Simulation summary

Formula & Case & Method & Remark & Result \\
\hline
neutral hydrolysis of the Si-O bond in the silicon oxynitride cluster model Si(NHSiH$_{3}$)(OSiH$_{3}$)(OH)-OSiH$_{3}$ in water & associative reaction in pure water with 3 more waters included explicitly & LC-ωPBE-D3(BJ)/SMD//B3LYP-D4 & this method missed its lab check & ΔG of the reactant complex vs. separated reactants (25 °C) 13.7 kJ/mol; relative free energy ΔG of the adduct IM1 at 25 °C (separated reactants taken as zero) 47.2 kJ/mol; Gibbs energy ΔG of the 2nd intermediate (addition complex) relative to the infinitely separated reactants at 25 °C 81.0 kJ/mol; G$_{rel}$ of the 3rd intermediate (adduct, T = 25 °C, zero at isolated reactants) 73.8 kJ/mol; ΔG of the product complex vs. separated reactants (25 °C) 29.7 kJ/mol \\
aqueous cleavage of the In-O bond of In(OH)2(H2O)-OZn(OH)(H2O)2 (a cluster model of an oxide of In, Ga, Zn or Sn, such as IGZO or ITO) by oxalic acid & explicit solvation by 3 further H2O, 1 mol dm⁻³ etchant, mechanism in which the metal first coordinates the new ligand & PBE0-D3(BJ)/SMD//B3LYP-D4 & this method missed its lab check; includes the metal's uptake of water; the metal may hold too few waters; forms with a further bridge, which can be much lower, were left out & ΔG of the reactant complex vs. separated reactants (25 °C) -70.7 kJ/mol; first transition-state free energy referenced to the reactants at infinite separation (indium–oxygen bond formation, 25 °C) -50.2 kJ/mol; relative Gibbs energy of intermediate 1 (bond intact, new group other than H2O on the metal center, 25 °C, separated reactants = 0) -73.1 kJ/mol; G(TS2) − ΣG(isolated reactants) for the In–O bond-forming step at 25 °C -58.2 kJ/mol; ΔG of the second intermediate vs. separated reactants (bond intact, new ligand other than H2O on the metal, 25 °C) -96.2 kJ/mol; Gibbs free energy change from the isolated reactants to transition state 3 (indium–oxygen bond scission) at 25 °C -59.6 kJ/mol \\
wet-etch step in which aqueous HF$_{2}$⁻ breaks the In-N bond of the InN cluster model In(OH)F(H$_{2}$O)-NHIn(OH)$_{2}$(H$_{2}$O) & explicit solvation by 3 further H2O, 1 mol dm⁻³ etchant, mechanism in which the metal first coordinates the new ligand & ωB97M-V/C-PCM//B3LYP-D4 & this method missed its lab check; includes the metal's uptake of water; the metal may hold too few waters; forms with a further bridge, which can be much lower, were left out & ΔG of the reactant complex vs. separated reactants (25 °C) -60.8 kJ/mol; first transition-state free energy referenced to the reactants at infinite separation (indium–fluorine bond formation, 25 °C) -33.1 kJ/mol; relative Gibbs energy of intermediate 1 (bond intact, new group other than H2O on the metal center, 25 °C, separated reactants = 0) -98.3 kJ/mol; G(TS2) − ΣG(isolated reactants) for the In–F bond-forming step at 25 °C -57.9 kJ/mol; ΔG of the second intermediate vs. separated reactants (bond intact, new ligand other than H2O on the metal, 25 °C) -108.2 kJ/mol; Gibbs free energy change from the isolated reactants to transition state 3 (indium–nitrogen bond scission) at 25 °C -30.1 kJ/mol \\
the aqueous cleavage of the Si-N bond of SiF3-NHSiH3 (a cluster model of silicon nitride) by two HF & 3 further explicit waters, etchant at 1 mol/L, its parts already together, associative path & LC-ωPBE-D3(BJ)/SMD//B3LYP-D4 & this method missed its lab check & ΔG of the reactant complex vs. separated reactants (25 °C) 27.2 kJ/mol; relative Gibbs energy of TS1 (Si-F bond forming and H transfer, 25 °C, separated reactants taken as zero) 32.2 kJ/mol; relative free energy ΔG of the adduct IM1 at 25 °C (separated reactants taken as zero) 8.7 kJ/mol; Gibbs energy ΔG of the 2nd intermediate (addition complex) relative to the infinitely separated reactants at 25 °C -18.2 kJ/mol; TS3 free energy relative to the reactants at infinite separation (Si-F bond-forming step with H transfer, T = 25 °C) -4.8 kJ/mol; G$_{rel}$ of the 3rd intermediate (adduct, T = 25 °C, zero at isolated reactants) -62.3 kJ/mol \\
HCl attack on cluster-modeled low-k organosilicate (Si(OSiH$_{3}$)$_{2}$(CH$_{3}$)-OSiH$_{3}$) in water with Si-O bond rupture & 3 additional explicit water molecules, 1 M preassociated etchant, direct pathway without adduct formation & ωB97M-V/C-PCM//B3LYP-D4 & this method missed its lab check & ΔG of the reactant complex vs. separated reactants (25 °C) 35.7 kJ/mol; ΔG‡ relative to separated reactants (Si–Cl forming, Si–O breaking, 2 H transfers, 25 °C) 89.0 kJ/mol; ΔG of the product complex vs. separated reactants (25 °C) 68.8 kJ/mol \\
cleavage of the Si–N bond of the silicon nitride cluster model Si(NH$_{2}$)(OH)$_{2}$-NHSiH$_{3}$ by HF in aqueous solution & 3 additional explicit H₂O, etchant at 1 mol L⁻¹, associative reaction path & DLPNO-CCSD(T)/CBS//B3LYP-D4 plus ωB97M-V/SMD solvation & this method missed its lab check & ΔG of the reactant complex vs. separated reactants (25 °C) 4.7 kJ/mol; first transition-state free energy referenced to the reactants at infinite separation (silicon–fluorine bond formation, 25 °C) 23.2 kJ/mol; relative free energy ΔG of the adduct IM1 at 25 °C (separated reactants taken as zero) -48.3 kJ/mol; Gibbs energy ΔG of the 2nd intermediate (addition complex) relative to the infinitely separated reactants at 25 °C 18.3 kJ/mol; G$_{rel}$ of the 3rd intermediate (adduct, T = 25 °C, zero at isolated reactants) -8.0 kJ/mol; G(TS4) − G(separated reactants) for Si-N cleavage at 25 °C 1.0 kJ/mol \\
aqueous cleavage of the Si-O bond of SiF2-O in the ring SiF2O(SiH2O) (a cluster model of strained SiO2) by F⁻ & 3 additional explicit H₂O, etchant at 1 mol L⁻¹, associative reaction path & LC-ωPBE-D3(BJ)/SMD//B3LYP-D4 & this method missed its lab check & ΔG of the reactant complex vs. separated reactants (25 °C) 41.3 kJ/mol; Gibbs free energy of the intermediate (adduct) relative to the separated reactants at 25 °C -66.1 kJ/mol; Gibbs energy at 25 °C of the second transition state, where the silicon–oxygen bond breaks, referenced to infinitely separated reactants -44.7 kJ/mol; ΔG of the product complex vs. separated reactants (25 °C) -131.6 kJ/mol \\
aqueous oxidation of the Ge-Ge bond of GeH(GeH3)(SiH3)-GeH3 (a cluster model of SiGe) by peracetic acid & microsolvated by 3 additional waters, 1 mol/L etchant, concerted oxidation & LC-ωPBE-D3(BJ)/SMD//B3LYP-D4 & this method missed its lab check & ΔG of the reactant complex vs. separated reactants (25 °C) 18.4 kJ/mol; Gibbs energy of the transition state relative to the separated reactants (2 Ge-O bonds form, Ge-Ge breaks and O-O breaks, 25 °C) 182.2 kJ/mol; ΔG of the product complex vs. separated reactants (25 °C) -321.5 kJ/mol \\
aqueous oxidation of the Si-Si bond of Si(GeH3)2(OH)-SiH3 (a cluster model of SiGe) by peracetic acid & stepwise oxidation mechanism, 3 additional explicit waters, etchant concentration 1 mol/L & PBE0-D3(BJ)/SMD//B3LYP-D4 & this method missed its lab check & ΔG of the reactant complex vs. separated reactants (25 °C) 13.9 kJ/mol; first transition-state Gibbs energy referenced to infinitely separated reactants (silicon–oxygen bond formation and 2 hydrogen transfers, 25 °C) 75.9 kJ/mol; Gibbs free energy of the intermediate (adduct) relative to the separated reactants at 25 °C 73.4 kJ/mol; TS2 free energy at 25 °C referenced to infinitely separated reactants (Si-O bond making, Si-Si and O-O bond breaking) 79.3 kJ/mol; ΔG of the product complex vs. separated reactants (25 °C) -482.6 kJ/mol \\
aqueous cleavage of the Si-N bond of Si(NH2)2-NH in the ring Si(NH2)2NH(SiH2NH) (a cluster model of silicon nitride) by HF with H3O⁺ & associative mechanism, 3 additional explicit waters, preformed etchant complex at 1 mol/L & LC-ωPBE-D3(BJ)/SMD//B3LYP-D4 & this method missed its lab check & ΔG of the reactant complex vs. separated reactants (25 °C) -28.0 kJ/mol; relative Gibbs energy of TS1 (Si-F bond forming and H transfer, 25 °C, separated reactants taken as zero) -13.3 kJ/mol; relative free energy ΔG of the adduct IM1 at 25 °C (separated reactants taken as zero) -66.0 kJ/mol; Gibbs energy ΔG of the 2nd intermediate (addition complex) relative to the infinitely separated reactants at 25 °C -125.2 kJ/mol; Gibbs free energy change from the isolated reactants to transition state 3 (silicon–nitrogen bond scission) at 25 °C -119.1 kJ/mol; ΔG of the product complex vs. separated reactants (25 °C) -236.4 kJ/mol \\
cleavage of the Ge–Si bond by aqueous F⁻ in the Ge(GeH$_{3}$)(SiH$_{3}$)(OH)-SiH$_{3}$ cluster model of SiGe & reactants plus 3 explicit H2O, etchant conc. 1 M, direct non-adduct route & ωB97M-V/C-PCM//B3LYP-D4 & this method missed its lab check & ΔG of the reactant complex vs. separated reactants (25 °C) 28.3 kJ/mol; Gibbs energy with respect to the infinitely separated reactants of the intermediate with the bond cleaved and a new group attached to the centre at 25 °C 127.6 kJ/mol; ΔG‡(TS2, H transfer) measured from the separated reactants at 25 °C 135.7 kJ/mol; ΔG of the product complex vs. separated reactants (25 °C) 19.3 kJ/mol \\
the aqueous cleavage of the Si-O bond of SiF3-OSiF3 (a cluster model of SiO2) by OH⁻ & 3 further explicit waters, etchant at 1 mol/L, associative path & r2SCAN-D4/SMD//B3LYP-D4 & this method missed its lab check & ΔG of the reactant complex vs. separated reactants (25 °C) 40.1 kJ/mol; Gibbs free energy of the intermediate (adduct) relative to the separated reactants at 25 °C -96.8 kJ/mol; Gibbs energy at 25 °C of the second transition state, where the silicon–oxygen bond breaks, referenced to infinitely separated reactants -54.9 kJ/mol; ΔG of the product complex vs. separated reactants (25 °C) -96.7 kJ/mol \\
the aqueous oxidation of the Si-Si bond of SiH2(OH)-Si(SiH3)(GeH3)2 (a cluster model of SiGe) by HO2⁻ & 3 further explicit waters, etchant at 1 mol/L, multistep oxidation & r2SCAN-D4/SMD//B3LYP-D4 & this method missed its lab check & ΔG of the reactant complex vs. separated reactants (25 °C) -12.7 kJ/mol; first transition-state free energy referenced to the reactants at infinite separation (silicon–oxygen bond formation, 25 °C) 20.2 kJ/mol; Gibbs free energy of the intermediate (adduct) relative to the separated reactants at 25 °C 0.3 kJ/mol; Gibbs free energy change from the separate reactants to transition state 2 (Si–O bond formation, Si–Si and O–O bond rupture, H transfer) at 25 °C -13.8 kJ/mol; ΔG of the product complex vs. separated reactants (25 °C) -503.7 kJ/mol \\
the aqueous cleavage of the Si-Si bond of Si(GeH3)2(OH)-SiH3 (a cluster model of SiGe) by OH⁻ & 3 further explicit waters, etchant at 1 mol/L, associative path & ωB97M-V/C-PCM//B3LYP-D4 & this method missed its lab check & ΔG of the reactant complex vs. separated reactants (25 °C) -16.8 kJ/mol; first transition-state free energy referenced to the reactants at infinite separation (silicon–oxygen bond formation, 25 °C) 30.7 kJ/mol; relative free energy ΔG of the adduct IM1 at 25 °C (separated reactants taken as zero) -7.5 kJ/mol; ΔG$_{TS2}$ (Si-Si breaking, T = 25 °C, relative to the free reactants) 10.7 kJ/mol; relative Gibbs energy ΔG of INT2 (bond cleaved, incoming group bound to the central atom, 25 °C, separated reactants as zero) -9.1 kJ/mol; ΔG(TS3, H transfer) vs. separated reactants at 25 °C -6.7 kJ/mol \\
reaction in which HF$_{2}$⁻, accompanied by NH$_{4}$⁺, splits the Si–N bond of the silicon nitride model fragment Si(NH$_{2}$)$_{3}$-NHSiH$_{3}$ in an aqueous medium & associative mechanism, 3 additional explicit waters, preformed etchant complex at 1 mol/L & ωB97M-V/SMD//B3LYP-D4 & this method missed its lab check & ΔG of the reactant complex vs. separated reactants (25 °C) 11.3 kJ/mol; first transition-state free energy referenced to the reactants at infinite separation (silicon–fluorine bond formation, 25 °C) 16.3 kJ/mol; relative free energy ΔG of the adduct IM1 at 25 °C (separated reactants taken as zero) -34.2 kJ/mol; Gibbs energy ΔG of the 2nd intermediate (addition complex) relative to the infinitely separated reactants at 25 °C -8.4 kJ/mol; ΔG(TS3, H transfer) vs. separated reactants at 25 °C 7.8 kJ/mol; G$_{rel}$ of the 3rd intermediate (adduct, T = 25 °C, zero at isolated reactants) 6.0 kJ/mol \\
the aqueous cleavage of the Si-H bond of SiH(SiH3)2-H (a cluster model of silicon) by water & 2 further explicit waters, in pure water, direct path with no adduct & PBE0-D3(BJ)/SMD//B3LYP-D4 & this method missed its lab check & ΔG of the reactant complex vs. separated reactants (25 °C) 25.1 kJ/mol; Gibbs free energy of activation for Si–O bond formation, Si–H bond cleavage and 3 H transfers at 25 °C relative to the separated reactants 130.4 kJ/mol; ΔG of the product complex vs. separated reactants (25 °C) -22.7 kJ/mol \\
the aqueous cleavage of the Si-N bond of Si(OH)3-NH2 (a cluster model of silicon nitride) by water & 6 further explicit waters, in pure water, associative path & ωB97M-V/SMD//B3LYP-D4 & this method missed its lab check & ΔG of the reactant complex vs. separated reactants (25 °C) 9.7 kJ/mol; first transition-state free energy referenced to the reactants at infinite separation (silicon–oxygen bond formation, 25 °C) 36.4 kJ/mol; relative free energy ΔG of the adduct IM1 at 25 °C (separated reactants taken as zero) 32.9 kJ/mol; Gibbs energy ΔG of the 2nd intermediate (addition complex) relative to the infinitely separated reactants at 25 °C 49.6 kJ/mol; G$_{rel}$ of the 3rd intermediate (adduct, T = 25 °C, zero at isolated reactants) -12.0 kJ/mol; G(TS4) − G(separated reactants) for Si-N cleavage at 25 °C 1.4 kJ/mol \\
oxidation of the Si-Si linkage in Si(SiH$_{3}$)F$_{2}$-SiH$_{3}$ (a molecular model of silicon) in aqueous media with HOCl as the oxidant & stepwise oxidation mechanism, 3 additional explicit waters, etchant concentration 1 mol/L & DLPNO-CCSD(T)/CBS//B3LYP-D4 plus ωB97M-V/SMD solvation & this method missed its lab check & ΔG of the reactant complex vs. separated reactants (25 °C) 26.2 kJ/mol; Gibbs free energy of the intermediate (adduct) relative to the separated reactants at 25 °C 43.1 kJ/mol; Gibbs energy of the second transition state relative to the separated reactants (Si-O forms, Si-Si breaks and O-Cl breaks, 25 °C) 68.0 kJ/mol; ΔG of the product complex vs. separated reactants (25 °C) -458.4 kJ/mol \\
solution-phase oxidation by HO$_{2}$⁻ of the Si–Sn linkage in SiH$_{2}$(OH)–SnH$_{3}$ (a cluster mimicking SiGeSn, with water as solvent) & stepwise oxidation mechanism, 3 additional explicit waters, etchant concentration 1 mol/L & PBE0-D3(BJ)/SMD//B3LYP-D4 & this method missed its lab check & ΔG of the reactant complex vs. separated reactants (25 °C) -17.7 kJ/mol; first transition-state free energy referenced to the reactants at infinite separation (silicon–oxygen bond formation, 25 °C) 21.6 kJ/mol; relative free energy ΔG of the adduct IM1 at 25 °C (separated reactants taken as zero) -2.8 kJ/mol; Gibbs energy at 25 °C of the second transition state, where the silicon–tin bond breaks, referenced to infinitely separated reactants 4.3 kJ/mol; relative Gibbs energy ΔG of INT2 (bond cleaved, incoming group bound to the central atom, 25 °C, separated reactants as zero) -45.1 kJ/mol; Gibbs energy of the third transition state relative to the separated reactants (Sn-O forms and O-O breaks, 25 °C) -9.7 kJ/mol \\
the aqueous cleavage of the Si-N bond of Si(NH2)3-NHSi(CH3)3 (a cluster model of SiCN) by HF2⁻ & 3 further explicit waters, etchant at 1 mol/L, associative path & ωB97M-V/C-PCM//B3LYP-D4 & this method missed its lab check & ΔG of the reactant complex vs. separated reactants (25 °C) 36.0 kJ/mol; first transition-state free energy referenced to the reactants at infinite separation (silicon–fluorine bond formation, 25 °C) 54.7 kJ/mol; relative free energy ΔG of the adduct IM1 at 25 °C (separated reactants taken as zero) -10.7 kJ/mol; Gibbs energy ΔG of the 2nd intermediate (addition complex) relative to the infinitely separated reactants at 25 °C 43.6 kJ/mol; ΔG(TS3, H transfer) vs. separated reactants at 25 °C 42.3 kJ/mol; G$_{rel}$ of the 3rd intermediate (adduct, T = 25 °C, zero at isolated reactants) 19.7 kJ/mol \\
aqueous cleavage of the Ga-O bond of [Ga(OH)3-OSi(OH)3]⁻ (a cluster model of a silicate of Ga) by H2O2 (keeping its O-O bond) & explicit solvation by 3 further H2O, 1 mol dm⁻³ etchant, mechanism in which the metal first coordinates the new ligand & ωB97M-V/C-PCM//B3LYP-D4 & this method missed its lab check; includes the metal's uptake of water; the metal may hold too few waters; forms with a further bridge, which can be much lower, were left out & ΔG of the reactant complex vs. separated reactants (25 °C) -10.3 kJ/mol; relative Gibbs energy of TS1 (Ga-O bond forming and H transfer, 25 °C, separated reactants taken as zero) 56.4 kJ/mol; relative Gibbs energy of intermediate 1 (bond intact, new group other than H2O on the metal center, 25 °C, separated reactants = 0) -5.0 kJ/mol; G(TS2, 2 H transfers) − G(separated reactants) at 25 °C 58.8 kJ/mol; ΔG of the second intermediate vs. separated reactants (bond intact, new ligand other than H2O on the metal, 25 °C) 29.3 kJ/mol; Gibbs free energy change from the isolated reactants to transition state 3 (gallium–oxygen bond scission) at 25 °C 32.2 kJ/mol \\
aqueous cleavage of the Ti-N bond of Ti(NH2)3-NHTi(NH2)3 (a cluster model of a nitrogen-rich nitride of Ti) by F⁻ & explicit solvation by 3 further H2O, 1 mol dm⁻³ etchant, mechanism in which the metal first coordinates the new ligand & ωB97M-V/C-PCM//B3LYP-D4 & this method missed its lab check; includes the metal's uptake of water; the metal may hold too few waters; forms with a further bridge, which can be much lower, were left out & ΔG of the reactant complex vs. separated reactants (25 °C) -220.4 kJ/mol; first transition-state free energy referenced to the reactants at infinite separation (titanium–fluorine bond formation, 25 °C) -207.6 kJ/mol; relative Gibbs energy ΔG of the intermediate (bond uncleaved, incoming non-water group bound to the metal, 25 °C, separated reactants as zero) -262.1 kJ/mol; ΔG of the product complex vs. separated reactants (25 °C) -251.3 kJ/mol \\
GeH(GeH$_{3}$)$_{2}$-H + Br$_{2}$ reaction (Ge–H oxidation, aqueous, Ge cluster model) & 3 further explicit waters, etchant at 1 mol/L & ωB97M-V/C-PCM//B3LYP-D4 & this method missed its lab check & ΔG of the reactant complex vs. separated reactants (25 °C) 80.5 kJ/mol; ΔG of the product complex vs. separated reactants (25 °C) -175.8 kJ/mol \\
the aqueous oxidation of the Si-Si bond of Si(SiH3)2(OH)-SiH3 (a cluster model of silicon) by HO2⁻ & 1 further explicit water, etchant at 1 mol/L, multistep oxidation & PBE0-D3(BJ)/SMD//B3LYP-D4 & this method missed its lab check; with so few waters the separated reactants lie too high, so the etchant seems too reactive & ΔG of the reactant complex vs. separated reactants (25 °C) -16.4 kJ/mol; first transition-state free energy referenced to the reactants at infinite separation (silicon–oxygen bond formation, 25 °C) 17.5 kJ/mol; Gibbs free energy of the intermediate (adduct) relative to the separated reactants at 25 °C 0.8 kJ/mol; ΔG of the product complex vs. separated reactants (25 °C) -515.1 kJ/mol \\
NH$_{2}$OH-induced Si-O bond rupture in the Si(OSiH$_{3}$)F$_{2}$-OSiH$_{3}$ cluster model of SiO$_{2}$ in aqueous media with the reagent's O as the donor atom & 3 additional explicit H₂O, etchant at 1 mol L⁻¹, associative reaction path & LC-ωPBE-D3(BJ)/SMD//B3LYP-D4 & this method missed its lab check & ΔG of the reactant complex vs. separated reactants (25 °C) 29.2 kJ/mol; first transition-state free energy referenced to the reactants at infinite separation (silicon–oxygen bond formation, 25 °C) 37.8 kJ/mol; relative free energy ΔG of the adduct IM1 at 25 °C (separated reactants taken as zero) 0.8 kJ/mol; G(TS2) − ΣG(isolated reactants) for the Si–O bond-forming step at 25 °C 23.9 kJ/mol; Gibbs energy ΔG of the 2nd intermediate (addition complex) relative to the infinitely separated reactants at 25 °C 16.7 kJ/mol; Gibbs free energy of TS3 (3 H transfers) relative to the separated reactants at 25 °C 44.1 kJ/mol \\
the aqueous cleavage of the Si-Cl bond of SiCl(OH)2-Cl by HF2⁻ & 3 further explicit waters, etchant at 1 mol/L, associative path & DLPNO-CCSD(T)/CBS//B3LYP-D4 plus ωB97M-V/SMD solvation & this method missed its lab check & ΔG of the reactant complex vs. separated reactants (25 °C) 3.4 kJ/mol; first transition-state free energy referenced to the reactants at infinite separation (silicon–fluorine bond formation, 25 °C) 37.5 kJ/mol; Gibbs free energy of the intermediate (adduct) relative to the separated reactants at 25 °C -18.7 kJ/mol; Gibbs energy at 25 °C of the second transition state, where the silicon–chlorine bond breaks, referenced to infinitely separated reactants -12.2 kJ/mol; ΔG of the product complex vs. separated reactants (25 °C) -71.6 kJ/mol \\
the aqueous oxidation of the Si-Si bond of Si(SiH3)(OH)2-SiH3 (a cluster model of silicon) by H2O2 with F⁻ & 3 further explicit waters, etchant at 1 mol/L, its parts already together, multistep oxidation & ωB97M-V/SMD//B3LYP-D4 & this method missed its lab check & ΔG of the reactant complex vs. separated reactants (25 °C) 8.7 kJ/mol; Gibbs free energy of the intermediate (adduct) relative to the separated reactants at 25 °C 50.4 kJ/mol; relative free energy ΔG of transition state 2 (2 H transfers accompanying Si–O formation and rupture of Si–Si and O–O) at 25 °C with the separated reactants taken as zero 58.6 kJ/mol; ΔG of the product complex vs. separated reactants (25 °C) -540.6 kJ/mol \\
cleavage of the Ge–Si bond by aqueous F⁻ in the Ge(SiH$_{3}$)(OH)$_{2}$-SiH$_{3}$ cluster model of SiGe & 4 additional explicit H₂O, etchant at 1 mol L⁻¹, associative reaction path & ωB97M-V/SMD//B3LYP-D4 & this method missed its lab check & ΔG of the reactant complex vs. separated reactants (25 °C) 19.6 kJ/mol; first transition-state free energy referenced to the reactants at infinite separation (germanium–fluorine bond formation, 25 °C) 31.6 kJ/mol; relative free energy ΔG of the adduct IM1 at 25 °C (separated reactants taken as zero) 26.9 kJ/mol; Gibbs energy at 25 °C of the second transition state, where the germanium–silicon bond breaks, referenced to infinitely separated reactants 118.8 kJ/mol; relative Gibbs energy ΔG of INT2 (bond cleaved, incoming group bound to the central atom, 25 °C, separated reactants as zero) 114.8 kJ/mol; Gibbs free energy of TS3 (2 H transfers) relative to the separated reactants at 25 °C 132.7 kJ/mol \\
bond-breaking attack by two HF on the Si–C bond of the low-k SiOCH model cluster SiF$_{3}$–CH$_{3}$ in water & associative mechanism, 3 additional explicit waters, preformed etchant complex at 1 mol/L & LC-ωPBE-D3(BJ)/SMD//B3LYP-D4 & this method missed its lab check & ΔG of the reactant complex vs. separated reactants (25 °C) 30.3 kJ/mol; relative Gibbs energy of TS1 (Si-F bond forming and H transfer, 25 °C, separated reactants taken as zero) 47.3 kJ/mol; Gibbs free energy of the intermediate (adduct) relative to the separated reactants at 25 °C 39.9 kJ/mol; Gibbs energy of the second transition state relative to the separated reactants (Si-F forms, Si-C breaks and H transfer, 25 °C) 143.7 kJ/mol; ΔG of the product complex vs. separated reactants (25 °C) -80.3 kJ/mol \\
aqueous reaction in which H$_{2}$O$_{2}$ combined with NH$_{3}$ oxidizes the silicon–silicon bond of Si(SiH$_{3}$)$_{2}$(OH)-SiH$_{3}$ (a molecular model of silicon) & microsolvated by 3 additional waters, 1 M etchant with its components preassociated, oxidation via a stepwise route & ωB97M-V/SMD//B3LYP-D4 & this method missed its lab check & ΔG of the reactant complex vs. separated reactants (25 °C) 16.0 kJ/mol; relative Gibbs energy of TS1 (Si-O bond forming and H transfer, 25 °C, separated reactants taken as zero) 52.2 kJ/mol; Gibbs free energy of the intermediate (adduct) relative to the separated reactants at 25 °C 34.0 kJ/mol; Gibbs free energy change from the separate reactants to transition state 2 (Si–O bond formation, Si–Si and O–O bond rupture, H transfer) at 25 °C 50.2 kJ/mol; ΔG of the product complex vs. separated reactants (25 °C) -502.0 kJ/mol \\
scission of the Si-N bond of Si(NH$_{2}$)$_{3}$-N(SiH$_{3}$)$_{2}$ (a Si3N4 model cluster) by OH⁻ in aqueous solution & 3 additional explicit H₂O, etchant at 1 mol L⁻¹, associative reaction path & ωB97M-V/C-PCM//B3LYP-D4 & this method missed its lab check & ΔG of the reactant complex vs. separated reactants (25 °C) 37.9 kJ/mol; first transition-state free energy referenced to the reactants at infinite separation (silicon–oxygen bond formation, 25 °C) 64.2 kJ/mol; Gibbs free energy of the intermediate (adduct) relative to the separated reactants at 25 °C 38.3 kJ/mol; Gibbs energy at 25 °C of the second transition state, where the silicon–nitrogen bond breaks, referenced to infinitely separated reactants 60.9 kJ/mol; ΔG of the product complex vs. separated reactants (25 °C) -17.9 kJ/mol \\
Ge–Si bond cleavage in Ge(GeH$_{3}$)(SiH$_{3}$)(OH)-SiH$_{3}$ (a cluster model of SiGe) by HF in aqueous solution & reactants plus 3 explicit H2O, etchant conc. 1 M, direct non-adduct route & ωB97M-V/SMD//B3LYP-D4 & this method missed its lab check & ΔG of the reactant complex vs. separated reactants (25 °C) 17.9 kJ/mol; ΔG‡ relative to separated reactants (Ge–F forming, Ge–Si breaking, 2 H transfers, 25 °C) 154.1 kJ/mol; ΔG of the product complex vs. separated reactants (25 °C) -10.8 kJ/mol \\